zircon-type HfSiO4, antisite silicon on the hafnium sublattice complexed with a boron-on-silicon substitution, lowest-energy configuration for each charge state
functional: DD-r²SCAN
remark: not checked against measurements
relaxation volume ΔV_rel of the -2 charge state, Fermi energy at the valence band edge: -2.6 Å³
trace of the relaxation volume tensor for q = -2, EF at the CBM: -10.4 Å³

reaction Ru(C2H5)(Cp)* → Ru(C2H5)* + (Cp)* on Ru(10-11)
functional: harmonic transition-state theory on r²SCAN+rVV10//rev-vdW-DF2
remark: the same calculation in rev-vdW-DF2 missed its lab check on barriers; an adsorbate's ring lies on the surface, and has nearly left its metal; the barrier may be too low, as DFT didn't follow the whole path
log10 kf(200 °C) in s⁻¹: 11.2
log10 kf(300 °C) in s⁻¹: 11.4
log10 kf(400 °C) in s⁻¹: 11.6

cubic Y2O3 (Ia-3), interstitial H, net spin 0 μB at charge +1 and 1 μB at charge 0
functional: r2SCAN meta-GGA
remark: one charge is never the lowest (negative U)
mass-weighted lattice relaxation ΔQ between the +1 and 0 charge states: 2.85 amu^½ Å
largest shift in atomic position between the relaxed +1 and 0 charge states: 0.15 angstrom

gaseous Rh(acac)(C2H4)2, name: (acetylacetonato)bis(ethylene)rhodium
functional: G0W0@ωB97X-D3(BJ)//ωB97X-D3(BJ)
remark: not checked against measurements
ionization energy of occupied level 19, counted from the highest, degenerate levels grouped: 15.0 eV
ionization energy of occupied level 20, counted from the highest, degenerate levels grouped: 15.2 eV
ionization energy of occupied level 21, counted from the highest, degenerate levels grouped: 15.9 eV
ionization energy of occupied level 22, counted from the highest, degenerate levels grouped: 16.2 eV
ionization energy of occupied level 23, counted from the highest, degenerate levels grouped: 16.4 eV
ionization energy of occupied level 24, counted from the highest, degenerate levels grouped: 17.5 eV

single platinum adatom at a close-packed step of Ir(100)
functional: transition-state theory on RPBE with r²SCAN+rVV10's prefactor
remark: the same calculation in r2SCAN+rVV10 missed its lab check on barriers
hopping rate per path along the step edge, at its foot, at 25 °C: 14 s⁻¹
hopping rate per path along the step edge, at its foot, at 100 °C: 2700 s⁻¹
hopping rate per path along the step edge, at its foot, at 250 °C: 1.1e+06 s⁻¹
hopping rate per path along the step edge, at its foot, at 400 °C: 3.1e+07 s⁻¹

clean nickel (111) surface, ordered monolayer of the amine C8H19N (R-NH2 → RNH2*, R = octyl), Γ = 3.85 molecules nm⁻², 1/cell
functional: optB88-vdW on rev-vdW-DF2 geometries
remark: this kind of calculation missed its lab check; such changes were mostly too negative; noisy by about 0.05 eV
work function difference (coated minus uncoated): -2.69 eV

V_As near the HfO2/InAs(001) interface (In-terminated InAs), interface 1 (HfO2 on the upper cation-terminated (001) face of InAs), 1.9 Å into InAs, bonded to 4 In
functional: HSE06 hybrid DFT
remark: one site in one model; a metastable level; not converged with the cell's size; this method missed its lab check
Fermi level position above the InAs VBM where the stable charge state changes between +2 and +1: 0.00 eV
trap level (+2/+1) below EC of InAs: 0.25 eV
E(+2/+1) − EV, with EV of amorphous HfO2: 2.48 eV
conduction band minimum of amorphous HfO2 minus the (+2/+1) charge transition level: 3.08 eV

hydroxylated (0001) surface of hexagonal La2O3 with 10.0 OH groups per square nanometer, band of the O-H stretch of weakly hydrogen-bonded OH bonded to three La (the lower in wavenumber of 2 such; one mode per cell) at the reacting site after the step O-HfCl3* + H2O → O-HfCl2(OH)* + HCl (earlier: HfCl4 binds at O-H and loses Cl as HCl), in-plane cell area of 1.2 nm²
functional: rev-vdW-DF2
remark: not checked against measurements; one of several forms of this termination; the product may have lower forms
absolute IR intensity A per cell (E-field perpendicular to the surface): 45 km/mol

borosilicate glass (Si30B8O72 model, Si:B = 15:4), one triplet O2 molecule, at one cell's bottleneck, in a ring of 8 Si and 8 O atoms, centred 1.98 Å from the nearest atom of the undisturbed glass, closest contact O to B 2.60 Å
functional: r²SCAN on r²SCAN+rVV10 geometries
remark: not checked against measurements; the glass is a bond-switching model; the search can miss sites where the gas takes an electron or reacts
permeation activation energy EP (maximum along the most favorable pathway through the glass, measured from the free gas): 0.66 eV
diffusion barrier (highest point on the lowest-barrier path through the glass, relative to the lowest-energy site): 0.77 eV

the first transition state in the aqueous cleavage of the Si-N bond of Si(NH2)(OH)2-NH2 (a cluster model of silicon nitride) by F⁻ with NH4⁺, 3 further explicit waters, etchant at 1 mol/L, its parts already together, associative path; at this point: Si-F forms
functional: B3LYP-D4/C-PCM
internuclear distance of the scissile Si–N bond to the leaving group: 1.734 angstrom
imaginary-mode frequency νi (magnitude): 149 cm-1
forming Si–F bond distance: 2.267 angstrom
angle between the forming bond and the leaving-group bond: 81 degrees

CH3CH2I* dissociation to C2H5* + I* on C6H6/Mo(110) with 1.7 C6H6 species/nm², in-plane cell area 1.75 nm²
functional: harmonic transition-state theory on RPBE//rev-vdW-DF2
remark: further bonds break past the saddle
log10 kf(200 °C) in s⁻¹: 11.5
log10 kf(300 °C) in s⁻¹: 11.7
log10 kf(400 °C) in s⁻¹: 11.8
log10 of the reverse rate coefficient in s⁻¹ per surface site at 300 °C, for unit coverages of the reacting species: -1.8

amorphous indium gallium zinc oxide with an atomic ratio of In:Ga:Zn = 2:3:1, O atom (bonded to 2 In and 1 Ga; to 1 In and 2 Ga without the defect; 3.22 Å from the defect) at an O vacancy (charge 0; the missing O was bonded to 2 In and 1 Ga; nearest metals Ga at 1.5 Å, In at 2.4 Å, In at 2.5 Å, Zn at 2.9 Å and Ga at 2.9 Å)
functional: LAK on r²SCAN geometries
remark: such values missed their lab check; a learned potential made the glass
¹⁷O NMR quadrupolar coupling parameter C_Q: 4.98 MHz

amorphous indium gallium zinc oxide with an atomic ratio of In:Ga:Zn = 2:1:1, O atom (neighbours In at 2.00 Å (which has 5 O), In at 2.05 Å (5 O), In at 2.11 Å (6 O)), defect-free, melt-quenched sample 5, broadened by 1 eV, energy scale aligned to the experimental peak of ZnO
functional: LAK with a full core hole on r²SCAN geometries
remark: not checked against measurements; a learned potential made the glass
O K-edge XANES peak height (absolute cross section, peak 1 of 2): 0.93 Mb
maximum cross-section σ_max of O K-edge absorption peak 2 of 2: 0.84 Mb

gaseous WO2H(OiPr), name: hydrido(isopropoxo)dioxotungsten
functional: G0W0@ωB97X-D3(BJ)//ωB97X-D3(BJ)
remark: not checked against measurements
ionization energy of occupied level 1, counted from the highest, degenerate levels grouped: 11.2 eV
ionization energy of occupied level 2, counted from the highest, degenerate levels grouped: 11.5 eV
ionization energy of occupied level 3, counted from the highest, degenerate levels grouped: 11.7 eV
ionization energy of occupied level 4, counted from the highest, degenerate levels grouped: 12.2 eV
ionization energy of occupied level 5, counted from the highest, degenerate levels grouped: 12.9 eV
ionization energy of occupied level 6, counted from the highest, degenerate levels grouped: 13.3 eV

MoP (P-6m2), V on Mo's site, rich limits set by the pure elements or spontaneous vacancies, ignoring other compounds
functional: RPBE on r²SCAN geometries
remark: not checked against measurements
heat of solution of bulk vanadium at the Mo-rich limit: -0.33 eV
heat of solution of bulk vanadium at the P-rich limit: -1.58 eV

Si, substitutional tellurium atom complexed with a substitutional boron atom, charge 0, spin 1/2, about Cs symmetry, nucleus: Si with 4 Si at 2.36 Å, 4.5 Å from the atom with the most spin
functional: HSE06 hybrid DFT
remark: the cell is far too small for this state; sensitive to the k-mesh
atomic spin population (Voronoi partitioning): 0.002 electrons
s-projected spin magnetization within the atom's PAW sphere: 0.002 electrons

initially bare 4H-SiC(11-20), after adsorbing 29.8 H per nm², 1.07 nm² cell
functional: r²SCAN+rVV10
remark: a rebuilt layer, which a real surface needn't reach; from a provisional projection
mean ICOHP in the starting surface of the carbon–silicon back bonds that remain intact, surface C subsequently bonded to 1 added H: -7.70 eV
mean ICOHP per intact C–Si back bond in the modified surface, surface C carrying 1 added H: -7.32 eV

AlN (wurtzite), Ca content 8.33% and Hf content 8.33% of cation sites, (0001) thin film, +2% epitaxial strain, one Al40Ca4Hf4N48 SQS supercell, lowest unconstrained path found for ferroelectric switching of 48 f.u.
functional: DFT (PBEsol)
remark: not checked against measurements
polarization switching barrier: 60.3 meV per formula unit

h-BN, silicon-on-boron substitution, total magnetization (μB): 0 for q = +1, 1 for q = 0
functional: HSE06 hybrid DFT
mass-weighted lattice relaxation ΔQ between the +1 and 0 charge states: 5.59 amu^½ Å
largest shift in atomic position between the relaxed +1 and 0 charge states: 0.82 angstrom

reaction Rh(C2H4)2(acac)* → Rh(C2H4)2* + acac* on Rh(111) precovered with 15.9 Zn per nm², 1.57 nm² cell, acac: acetylacetonate
functional: harmonic transition-state theory on rev-vdW-DF2
remark: this method missed its lab check on clean surfaces' barriers; DFT didn't follow the whole path; may be too fast, as any rise to the separated fragments isn't counted
log10 kf(200 °C) in s⁻¹: 5.9
log10 kf(300 °C) in s⁻¹: 6.9
log10 kf(400 °C) in s⁻¹: 7.7
log10 of the reactive uptake coefficient per gas-surface collision at T = 300 °C: -4.4

ferroelectric o-phase (Pca21) HfO2 (001) layer between two grounded Ti-terminated TiN (111) contacts, 8 cation planes thick, rock-salt TiN strained to fit the film, abrupt single-domain model, polarization counted from cubic fluorite, with 1/2 F added for each outermost cation at its top interface, at the bottom electrode
functional: RPBE on r²SCAN+rVV10 geometries
remark: the same calculation in r2SCAN+rVV10 missed its lab check; includes any change in the interface's bonding
change in electron barrier height on polarisation reversal (pointing away from the electrode minus towards it): -0.20 eV

a-InZnO (In:Zn = 5:1), O atom (bonded to 4 In; 3.51 Å from the defect) at interstitial H (charge -1; as a hydroxyl; nearest metals In at 2.6 Å, In at 2.7 Å, In at 2.7 Å, In at 3.0 Å and In at 3.1 Å)
functional: r2SCAN meta-GGA
remark: not checked against measurements; a learned potential made the glass; it may ionize in a larger cell; metals trap two of the electrons, and in HSE06 such forms are almost never as stable as charge +1; includes a lasting rearrangement of the glass; without the cell's charged background, about 0.2 eV higher per unit of positive charge; with the core hole its sign may differ
initial-state ΔBE(O 1s) vs. the O mean in the defect-free film: 0.07 eV
O 1s binding energy shift in the initial-state approximation, relative to the same atom without the defect: 0.32 eV

aqueous conversion of [Ta(HPO4)(H2PO4)(OH)3]⁻ (distorted octahedral, singlet, ligand bound by 3 phosphoryl O, protonated at phosphoryl O ×3) to [Ta(H2PO4)2(OH)4]⁻ (octahedral, singlet, ligand bound by 2 phosphoryl O, protonated at phosphoryl O ×4), balanced by liquid water; ligand, in any protonation state: phosphate
functional: ωB97M-V/SMD//B3LYP-D4 with no outer waters
remark: not checked against measurements
ΔG°(25 °C): 14.6 kJ mol⁻¹

a-GaZnO (Ga:Zn = 2:1), O atom (neighbours Ga at 1.90 Å (which has 5 O), Zn at 1.90 Å (4 O), Zn at 1.95 Å (4 O)), defect-free, melt-quenched sample 2, broadened by 1 eV, energy scale aligned to the experimental peak of ZnO
functional: r²SCAN with a full core hole
remark: such values missed their lab check; a learned potential made the glass
O K-edge onset energy (σ = 0.25 Mb): 532.00 eV
centroid energy of the O K-edge absorption spectrum between 528 and 548 eV: 538.54 eV
O K-edge XANES peak energy (peak 1 of 3): 535.2 eV
O K-edge photoabsorption peak location (no. 2 of 3): 538.7 eV
O K-edge absorption peak energy (3rd of 3 peaks): 545.0 eV